Calculations on a vacant Zn site paired with a substitutional W impurity at the In site in InGaZnO4 (P2/m) (with its cations ordered, on the In site with 6 O neighbours at a mean 2.19 Å, net spin 0 μB at charge +1 and 1 μB at charge 0) with DFT-HSE06 yield a transition level above valence band (+1/0) of 2.77 eV and a transition level below conduction band (+1/0) of 0.25 eV.
With dielectric-dependent range-separated hybrid r²SCAN, we obtain for Fe-for-Zr substitution in a freestanding 1T-phase ZrSe2 monolayer (remark: a shallow level, mostly set by the cell's size; depends on the cell's size; such values missed their lab check) a transition level above valence band (0/-1) of 0.51 eV, a transition level below conduction band (0/-1) of 1.31 eV and a transition level relative to the vacuum level (0/-1) of -5.99 eV.
Calculations on interstitial Ti in MgZn7Se8 (F-43m) (an ordered alloy) with DD-RSH-CAM (remark: a lower state may be missing; less sure for a partly filled d or f shell; a charge may not be stable; this method missed its lab check) yield a transition level above valence band (+3/+2) of 0.29 eV and a transition level below conduction band (+3/+2) of 2.91 eV.
Calculations on Ag on Hf's site in HfZrO4 (P21) (an ordered alloy) with DD-RSH-CAM (remark: less sure for a partly filled d or f shell) yield a transition level above valence band (+1/0) of 1.35 eV, a transition level below conduction band (+1/0) of 5.37 eV, a transition level above valence band (0/-1) of 1.82 eV, a transition level below conduction band (0/-1) of 4.90 eV, a transition level above valence band (-1/-2) of 2.07 eV and a transition level below conduction band (-1/-2) of 4.65 eV.
With DFT-r2SCAN, we obtain for a vacant N site paired with a substitutional Al impurity at the Ga site in GaN (net spin 0 μB at charge +3 and 1 μB at charge +2) (remark: one charge is never the lowest (negative U); the pair isn't bound at some charges; this method missed its lab check) a transition level above valence band (+3/+2) of 0.02 eV and a transition level below conduction band (+3/+2) of 2.34 eV.
Calculations on an adatom of Pd on free-standing monolayer GaS with r²SCAN+rVV10 (remark: the same atoms are lower as another defect; such values missed their lab check) yield a transition level above valence band (0/-1) of 2.46 eV, a transition level below conduction band (0/-1) of 0.35 eV and a transition level relative to the vacuum level (0/-1) of -4.04 eV.
With HISS, we obtain for Fe in an interstitial position in GaAs (net spin 4 μB at charge +2 and 3 μB at charge +1, in a metastable form at charge +1) (remark: this method missed its lab check) a transition level above valence band (+2/+1) of 0.42 eV and a transition level below conduction band (+2/+1) of 1.30 eV.
With DD-RSH-CAM, we obtain for a substitutional Be impurity at the Ge site in hexagonal GeO2 (remark: the host's gap may be too wide) a transition level above valence band (0/-1) of 4.03 eV, a transition level below conduction band (0/-1) of 4.35 eV, a transition level above valence band (-1/-2) of 5.25 eV and a transition level below conduction band (-1/-2) of 3.12 eV.
Calculations on a substitutional Te impurity at the P site in GaP with HSE06 + a hydrogenic model with r²SCAN's band mass (remark: this method missed its lab check) yield a transition level above valence band (+1/0) of 2.23 eV and a transition level below conduction band (+1/0) of 0.03 eV. Experiment gives GaP (F-43m) a defect level below the conduction band of 93 meV, or 0.093 eV (for Te, donor, P site). Experiment gives GaP (zincblende, F-43m) a defect level below the conduction band of 0.093 eV (for Te, shallow donor, P site).
Calculations on interstitial O in amorphous In-Ga-Zn-O with an In:Ga:Zn atomic ratio of 1:3:2 (at a site where it rests at charge 0 as a peroxide ion, with O bonded to Ga at 1.94 Å, Ga at 2.12 Å, and O bonded to Zn at 2.02 Å, Ga at 2.16 Å, Zn at 2.19 Å) with HSE06 (relaxed in HSE06) (remark: a learned potential made the glass; not checked against measurements, and a related check on crystals missed; one site in one model) yield a transition level above valence band (0/-2) of 1.09 eV.
Calculations on a substitutional Zr impurity at the Si site paired with a substitutional Zr impurity at the Si site in α-quartz SiO2 (P3221) (net spin 1 μB at charge +1 and 0 μB at charge 0) with HISS (remark: it has rearranged away from the named sites; the pair isn't bound at some charges; this method missed its lab check) yield a transition level above valence band (+1/0) of 1.44 eV and a transition level below conduction band (+1/0) of 7.53 eV.
With DD-r²SCAN, we obtain for the P self-interstitial in InP (net spin 0 μB at charge +1 and 1 μB at charge 0) a transition level above valence band (+1/0) of 0.95 eV and a transition level below conduction band (+1/0) of 0.53 eV.
Calculations on interstitial Ta in 2H-MoTe2 (P63/mmc) with r²SCAN+rVV10 with HSE06 band edges (remark: a lower state may be missing; not converged with the cell's size; spin-orbit coupling matters here, and is left out; less sure for a partly filled d or f shell) yield a transition level above valence band (+1/0) of 0.42 eV, a transition level below conduction band (+1/0) of 0.77 eV, a transition level above valence band (0/-1) of 0.81 eV and a transition level below conduction band (0/-1) of 0.38 eV.
With DFT-HSE06, we obtain for a substitutional C impurity at the O site paired with a substitutional Al impurity at the Zr site in m-ZrO2 (in its lowest form at each charge) (remark: not checked against measurements) a transition level above valence band (+3/+2) of 3.12 eV, a pressure coefficient of the transition level's height above the valence band (+3/+2) of -18 meV/GPa and a pressure coefficient of the transition level's depth below the conduction band (+3/+2) of 14 meV/GPa.
Calculations on silicon adatom on free-standing single-layer 1T-SnS2 with rev-vdW-DF2 (remark: the adatom has sunk in, nearly as a split interstitial; the same atoms are lower as another defect; such values missed their lab check) yield a transition level above valence band (-1/-2) of 2.20 eV, a transition level below conduction band (-1/-2) of -0.71 eV and a transition level relative to the vacuum level (-1/-2) of -4.75 eV.
With DD-RSH-CAM, we obtain for Li on In's site in InAl7N8 (Cm) (an ordered alloy) a transition level above valence band (+4/+1) of 0.54 eV, a transition level below conduction band (+4/+1) of 4.68 eV, a transition level above valence band (+1/0) of 1.10 eV, a transition level below conduction band (+1/0) of 4.12 eV, a transition level above valence band (0/-1) of 1.77 eV and a transition level below conduction band (0/-1) of 3.45 eV.
With r²SCAN with HSE06 band edges, we obtain for a substitutional Ag impurity at the Hf site in t-HfO2 (remark: less sure for a partly filled d or f shell; the host's gap may be too narrow) a transition level above valence band (-3/-4) of 5.74 eV and a transition level below conduction band (-3/-4) of 0.63 eV.
Calculations on Li on Be's site next to interstitial H in wurtzite BeO (P63mc) (in its lowest form at each charge) with DD-r²SCAN (remark: the pair may not be bound; not checked against measurements) yield a transition level above valence band (0/-2) of 7.62 eV, a pressure coefficient of the transition level's height above the valence band (0/-2) of 18 meV/GPa and a pressure coefficient of the transition level's depth below the conduction band (0/-2) of 33 meV/GPa.
With DFT-HSE06, we obtain for Ta in an interstitial position in cubic La2O3 (remark: a lower state may be missing; spin-orbit coupling matters here, and is left out; less sure for a partly filled d or f shell; r2SCAN misplaces the host's 4f levels; a charge may not be stable; the host's gap may be too narrow; this method missed its lab check) a transition level above valence band (+1/0) of 4.38 eV, a transition level below conduction band (+1/0) of 0.57 eV, a transition level above valence band (0/-1) of 4.52 eV and a transition level below conduction band (0/-1) of 0.43 eV.
Calculations on a vacant C site paired with a substitutional vanadium impurity at the Si site in 4H-SiC (in its lowest form at each charge) with DFT-r2SCAN (remark: the spin is unsure; not checked against measurements) yield a transition level above valence band (+1/0) of 1.13 eV, a pressure coefficient of the transition level's height above the valence band (+1/0) of -5 meV/GPa and a pressure coefficient of the transition level's depth below the conduction band (+1/0) of 8 meV/GPa.
Calculations on a substitutional Li impurity at the Sc site in cubic Sc2O3 (on the 8a site with 6 O neighbours at a mean 2.12 Å) with DFT-HSE06 (remark: a charge may not be stable; the host's gap may be too narrow) yield a transition level above valence band (+3/+2) of 0.30 eV and a transition level below conduction band (+3/+2) of 5.42 eV.
Calculations on Pt in an interstitial position in fluorite CeO2 with G0W0 from r²SCAN + r²SCAN relaxation energies (remark: a lower state may be missing; spin-orbit coupling matters here, and is left out; less sure for a partly filled d or f shell; r2SCAN misplaces the host's 4f levels; an unsure finite-size correction; the host's gap may be too narrow; not converged with the cell's size; not checked against measurements) yield a transition level above valence band (+6/+4) of 0.17 eV.
With DD-RSH-CAM, we obtain for Zr on Zn's site in MgZnSe2 (P-4m2) (an ordered alloy) (remark: less sure for a partly filled d or f shell) a transition level above valence band (+2/+1) of 1.90 eV, a transition level below conduction band (+2/+1) of 1.85 eV, a transition level above valence band (+1/0) of 3.01 eV and a transition level below conduction band (+1/0) of 0.74 eV.
Calculations on a substitutional Zn impurity at the Al site in ordered AlSb0.75As0.25 (P-43m) (an ordered alloy) with DD-RSH-CAM (remark: spin-orbit coupling matters here, and is left out; may be too deep; this method missed its lab check) yield a transition level above valence band (0/-1) of 0.31 eV and a transition level below conduction band (0/-1) of 1.16 eV.
With r²SCAN+rVV10 on r²SCAN geometries, we obtain for an extra Y atom in phosphosilicate glass with one P to eight Si (mean over cells' lowest sites) (remark: not checked against measurements; the glass is a bond-switching model) a transition level above valence band (+3/+1) of 1.49 eV and a transition level above valence band (+1/0) of 4.37 eV.
With DFT-r2SCAN, we obtain for a substitutional Zr impurity at the Al site paired with a substitutional Ti impurity at the Al site in AlN (in its lowest form at each charge) (remark: the spin is unsure; not checked against measurements) a transition level above valence band (0/-1) of 4.13 eV, a pressure coefficient of the transition level's height above the valence band (0/-1) of 8 meV/GPa and a pressure coefficient of the transition level's depth below the conduction band (0/-1) of 34 meV/GPa.
With DFT-HSE06, we obtain for Mg on a lattice site paired with Ge on a lattice site in cubic diamond (C) (in its lowest form at each charge) a transition level above valence band (0/-1) of 4.57 eV, a pressure coefficient of the transition level's height above the valence band (0/-1) of 11 meV/GPa and a pressure coefficient of the transition level's depth below the conduction band (0/-1) of -5 meV/GPa.
Calculations on a substitutional Mn impurity at the Ga site in luzonite Ga0.75Al0.25As (an ordered alloy) with DFT-HSE06 (remark: not converged with the cell's size; less sure for a partly filled d or f shell; this method missed its lab check) yield a transition level above valence band (0/-1) of 0.00 eV and a transition level below conduction band (0/-1) of 1.67 eV.
Calculations on a substitutional Mg impurity at the B site paired with a substitutional Mg impurity at the B site in cubic BN (in its lowest form at each charge) with DD-r²SCAN (remark: not checked against measurements) yield a transition level above valence band (0/-1) of 0.81 eV, a pressure coefficient of the transition level's height above the valence band (0/-1) of 2 meV/GPa and a pressure coefficient of the transition level's depth below the conduction band (0/-1) of 2 meV/GPa.
Calculations on Mo in an interstitial position in rhombohedral LaAlO3 with DD-RSH-CAM (remark: a lower state may be missing; less sure for a partly filled d or f shell; r2SCAN misplaces the host's 4f levels; a charge may not be stable; the host's gap may be too wide; this method missed its lab check) yield a transition level above valence band (-1/-2) of 6.28 eV and a transition level below conduction band (-1/-2) of 0.14 eV.
With DFT-HSE06, we obtain for a substitutional Ir impurity at the Al site in ordered Ga0.75Al0.25P (P-43m) (an ordered alloy) (remark: spin-orbit coupling matters here, and is left out; less sure for a partly filled d or f shell; a lower state may be missing; a charge may not be stable) a transition level above valence band (+1/0) of 1.02 eV, a transition level below conduction band (+1/0) of 1.27 eV, a transition level above valence band (0/-1) of 1.07 eV and a transition level below conduction band (0/-1) of 1.22 eV.
With DD-r²SCAN, we obtain for a substitutional S impurity at the O site paired with a substitutional Na impurity at the Zn site in ZnO (in its lowest form at each charge) (remark: not checked against measurements) a transition level above valence band (+3/+1) of 1.12 eV, a pressure coefficient of the transition level's height above the valence band (+3/+1) of -28 meV/GPa and a pressure coefficient of the transition level's depth below the conduction band (+3/+1) of 43 meV/GPa.